Computed values

According to r2SCAN+rVV10, Bi4 cluster adsorbed on clean TaC(100) (lowest-energy non-flat-lying structure) has a shortest Bi-Bi distance within the cluster of 2.97 Å, a shortest distance to a surface Ta atom of 2.98 Å, a net Bader charge on the cluster of -0.38 e, a net Hirshfeld spin moment on the cluster of 0.0 μB and an adhesion energy against the free cluster frozen in this shape (positive if bound) of 3.54 eV.
At the r2SCAN+rVV10 level, a 1T-SnS₂-monolayer-supported Bi2 cluster (lowest-energy non-flat-lying structure) shows a shortest Bi-Bi distance within the cluster of 2.67 Å, a shortest distance to a surface S atom of 3.58 Å, a net Bader charge on the cluster of 0.10 e, a net Hirshfeld spin moment on the cluster of 0.2 μB and an adhesion energy against the free cluster frozen in this shape (positive if bound) of 0.27 eV.